ZrC in Fm3̄m, #225, neutral carbon monovacancy (V(C)) by PBEsol on r2SCAN geometries (remark: not checked against measurements) -> formation energy (against diamond) 0.97 eV
Lu in place of Al at the 180° domain wall on (11-20) in wurtzite AlN, the armchair inversion boundary, charge 0, one defect per 107 Å² of wall, wall moving held flat by r2SCAN+rVV10 (remark: not checked against measurements) -> barrier for the wall to step through the defect (easier direction) 1.862 eV, barrier for the wall to step through the defect (harder direction) 1.862 eV, highest overall climb for the wall to pass the defect (easier direction) 2.138 eV, highest overall climb for the wall to pass the defect (harder direction) 2.138 eV, barrier for the same area of wall without the defect 2.042 eV
Ti(CH₃)Cl₂* → Ti(CH₃)Cl* + Cl* on the Si-terminated C54-TiSi₂(111) surface by r2SCAN+rVV10//rev-vdW-DF2 (remark: the same calculation in rev-vdW-DF2 missed its lab check; a pose that displaces a surface atom is lower) -> activation barrier from the adsorbed reactant 0.33 eV
Si2N2O in Cmc21, Fe on Si's site, charge -2, spin 2, about C1 symmetry, nucleus: Si with 1 O at 1.56 Å and 3 N at 1.74 to 1.75 Å, 3.13 Å from the atom with the most spin by PBEsol on HSE06 geometries (remark: the isotropic part lacks core polarization) -> isotropic ²⁹Si hyperfine coupling a -7.55 MHz, axial ²⁹Si hyperfine coupling b (A∥ = a + 2b) -0.61 MHz
H₂ on O-precovered Mo(110) (half monolayer, threefold hollows, 2×1 periodicity), associative (non-dissociative) adsorption at 0.89 nm⁻² by vdW-DF2 (remark: not checked against measurements) -> adsorption energy (negative if bound) -0.07 eV
a single Ir adatom at a B step (with a triangular microfacet), with Bi in every second site of its edge, of Ir(111) by DFT-PBEsol (remark: the same calculation in r2SCAN+rVV10 missed its lab check on metal adatoms; the adatom is metastable, as it's lower once it enters or rearranges the surface; the added element's arrangement is assumed) -> adsorption energy at the step's foot, from the free atom (negative if bound) -6.951 eV
GeCl₄ adsorbed on a bare anatase TiO₂(101) slab, associative (non-dissociative) adsorption at 0.86 nm⁻² by RPBE-D3//r2SCAN+rVV10 (remark: not checked against measurements; at best metastable, as a reacted form is lower in r2SCAN+rVV10) -> adsorption energy (negative if bound) -0.56 eV
amorphous Si₃N₄ film surface with NH₂ and NH site densities of 4.3 and 4.3 nm⁻², respectively, reaction N-H* + MoCl5 → N-MoCl4* + HCl at a full inhibitor layer of CF3C2H4SH (bound by CF3C2H4SH + NH2* → C3H4SF3* + NH3; 3.4 per nm²), supercell area 1.16 nm², p_gas = 10 Pa by transition-state theory on optB88-vdW//r2SCAN+rVV10 (remark: not checked against measurements; from a constrained structure, not a true saddle; its edge-sharing tetrahedra may be unusually reactive; one patch of a glass that a learned potential made; the separated products may be too high; the slab has a lower form; with estimated vibrations) -> log10 of the net rate per site in s⁻¹, ignoring competing reactions (250 °C) -7.8, log10 of the net rate per site in s⁻¹, ignoring competing reactions (400 °C) -6.5, log10 of the net rate per site in s⁻¹, ignoring competing reactions (550 °C) -5.7
4H-SiC in P6₃mc, #186, antimony replacing carbon (Sb(C)), 4H crystal, h site of the C sublattice, uncharged defect, spin 2S = 1, mean over all directions by HSE06 (partly with r2SCAN force constants) + T-matrix and Boltzmann transport (remark: the same calculation in r2SCAN missed its lab check; leaves out scattering by the defect's spin or reorientation; from a small supercell, whose images affect the defect strongly) -> threshold defect concentration (lowering the lattice thermal conductivity at 300 K by 10%) 9.5e+17 cm⁻³, threshold defect concentration (lowering the lattice thermal conductivity at 300 K by 50%) 3.1e+19 cm⁻³
GaN, nitrogen on the gallium site (N(Ga)), spin magnetic moments of 1 and 2 μB in charge states -1 and -2, respectively by DD-r2SCAN (remark: the spin is unsure; such values missed their lab check) -> vertical photoionization energy (electron release from charge -2) 1.72 eV, vertical emission energy if radiative (hole capture at charge -2) 1.97 eV
InMe3 adsorbed on Si(111), with one H on each top Si atom, associative (non-dissociative) adsorption at 0.87 nm⁻² by RPBE-D3//r2SCAN+rVV10 (remark: not checked against measurements) -> adsorption energy (negative if bound) -0.39 eV
Si(001) surface with a 2×1 surface unit cell and Cl termination, reaction PH3(g) + Cl* → PH2* + HCl(g) (exchange with a surface group; the two bonds swap partners) at a surface Ge atom next to Ge, 2.36 nm² simulation cell by transition-state theory on RPBE//r2SCAN+rVV10 (remark: not checked against measurements) -> log10 of the rate of crossing the barrier in s⁻¹ (from the gas at 1 Torr, per free site, 400 °C) -9.0, log10 of the rate of crossing the barrier in s⁻¹ (from the gas at 1 Torr, per free site, 600 °C) -6.3, log10 of the rate of crossing the barrier in s⁻¹ (from the gas at 1 Torr, per free site, 800 °C) -4.6, log10 of the rate of crossing the barrier in s⁻¹ (from the gas at 1 Torr, per free site, 1000 °C) -3.4
reaction CoH(CO)(g) + e⁻ → CoH⁺(g) + CO(g) + 2e⁻ by PBE0-D3(BJ)//ωB97X-D3(BJ) (remark: not checked against measurements) -> thermochemical threshold energy at 0 K 9.53 eV
W(110) (clean surface), ordered monolayer of the carboxylic acid C11H5F17O2 (R-COOH → RCOO* + ½ H2, R = 1H,1H,2H,2H-perfluorodecyl), 2.36 molecules/nm², 1 per cell by optB88-vdW on rev-vdW-DF2 geometries (remark: not checked against measurements) -> reaction energy per molecule (from the uncoated surface and the gas, negative if favourable) -3.31 eV
HNMe2 adsorbed on a free sheet of graphene, associative (non-dissociative) adsorption at 0.77 nm⁻² by r2SCAN+rVV10 -> net Bader charge on the adsorbate 0.01 e, work function change on adsorption -0.29 eV
thermal Ru ALD on Ru(0001) using CpRu(CO)2Me and HCHO, doses: 10 Pa for 2 s then 100 Pa for 10 s, with 5 s purges by a mean-field microkinetic model on optB88-vdW//rev-vdW-DF2 (worse than guessing on published processes) (remark: this model missed its lab check; the model has no sink for the precursor's carbon, so any that stays limits growth; no growth of Ru, with solid C favoured; that may be false, as this functional puts deposition too far uphill) -> net Ru growth per cycle (100 °C) 0.00 atoms/nm², net Ru growth per cycle (200 °C) 0.00 atoms/nm², net Ru growth per cycle (300 °C) 0.00 atoms/nm², net Ru growth per cycle (400 °C) 0.00 atoms/nm²
amorphous gallium-zinc oxide (5:1 Ga:Zn), O atom (bonded to 2 Ga; 3.99 Å from the defect) at an O vacancy holding one H (charge -1; as H on metal; the missing O was bonded to 2 Ga and 2 Zn; nearest metals Ga at 1.4 Å, Ga at 1.7 Å, Ga at 2.1 Å, Ga at 3.0 Å and Ga at 3.6 Å) by DFT-r2SCAN (remark: not checked against measurements; a learned potential made the glass; metals trap two of the electrons, and in HSE06 such forms are almost never as stable as charge +1; without the cell's charged background, about 0.2 eV higher per unit of positive charge; with the core hole its sign may differ) -> initial-state O 1s binding-energy shift (relative to its element's mean in the defect-free film) -0.90 eV, initial-state O 1s binding-energy shift (relative to the same atom without the defect) 0.17 eV
reaction CuO(iPr-amd)* → Cu(iPr-amd)* + O* on Cu(111), iPr-amd: N,N'-diisopropylacetamidinate by rev-vdW-DF2 (remark: the saddle has no imaginary mode on a rigid slab) -> Cu-O distance in the transition state (breaking bond) 2.56 Å, net Bader charge on the adsorbate in the transition state -0.95 e, zero-point correction to the forward barrier -0.03 eV
Si₃₀C₁₀O₅₅H₃₀ supercell representing OSG (SiCOH) with 1 terminal methyl per 3 Si, reaction Si-CH3 + H2 → Si-H + CH4 of one molecule with one Si-CH3 bond, at one 1.83 Å Si–C linkage selected for a low-energy final state, target Si bonded to 3 O and 1 C, leaving C to 3 H and 1 Si, with Si–C–X angles of 110°, 111° and 112° by rev-vdW-DF2 on r2SCAN+rVV10 geometries (remark: the same calculation in r2SCAN+rVV10 missed its lab check on reaction energies; the glass is a bond-switching model) -> reaction energy (from the free gas and the empty glass, with the by-product removed to the gas, negative if favourable) -0.16 eV
fourth intermediate in the aqueous cleavage of the Si-N bond of Si(NH2)F2-NHSiH3 (a cluster model of silicon nitride) by F⁻, 3 further explicit waters, etchant at 1 mol/L, associative path; at this point: adduct by B3LYP-D4/C-PCM -> Si-N distance (bond to the leaving group) 1.828 Å, Si-O distance (new bond) 1.756 Å, angle between the new bond and the bond to the leaving group 91 degrees
interstitial O at the metastable form of the coincidence interface of Al-terminated θ-CuAl2(001) with Ta-terminated WC-type TaN(0001), most stable interstitial site, solute density one per 1.08 nm², cells matched 3:15 at the surfaces, in-plane twist 15°, TaN strains 0.1% and -3.7% by DFT-r2SCAN (remark: not checked against measurements; an idealized interface, with no sites tried inside the TaN; the clean interface may be only metastable) -> segregation energy from an interstitial site in bulk CuAl2 (negative if bound) -0.58 eV
Al in Fm-3m, cleavage through a sheet of interstitial H in the (111) plane, 4.84 H per nm² or 1 per 3 primitive cells of the plane, neutral cell, cut between atomic planes 2.30 Å apart by PBEsol on rescaled r2SCAN geometries (remark: not checked against measurements) -> change in the rigid work of separation per H atom (from the pure crystal's) -0.42 eV, peak traction (in rigid separation, estimated at r2SCAN's peak opening) 10.2 GPa, relative change in the peak traction (from the pure crystal's, estimated at r2SCAN's peak opening) -16.8 %
gas-phase reaction Zr(NHtBu)(NMe2)3 → Zr(NH2)(NMe2)3 + Me2C=CH2 by transition-state theory on r2SCAN-D4//PBE0-D3(BJ) (remark: not checked against measurements) -> log10 of the high-pressure rate constant in s⁻¹ (200 °C) -17.0, log10 of the high-pressure rate constant in s⁻¹ (300 °C) -11.7, log10 of the high-pressure rate constant in s⁻¹ (400 °C) -8.0
a-InGaZnO₄ (cooling rate 270 K/ps), In atom (bonded to 5 O; 3.62 Å from the defect) at an O vacancy (charge +2; the missing O was bonded to 1 In, 1 Ga and 1 Zn; nearest metals Ga at 1.7 Å, Zn at 2.4 Å, In at 2.9 Å, Zn at 3.1 Å and In at 3.6 Å) by HSE06 on r2SCAN geometries (remark: such values missed their lab check, which had only other elements; a learned potential made the glass; the structure isn't a minimum in HSE06) -> quadrupole coupling C_Q of ¹¹⁵In 361 MHz